Simulation summary

gadolinium bismuth scandium oxide (Gd15Bi16ScO48) in R3, No. 146 by r²SCAN => B_0 77 GPa
L12 InLa3 in Pm-3m, No. 221 by r²SCAN+rVV10 => B_0 39 GPa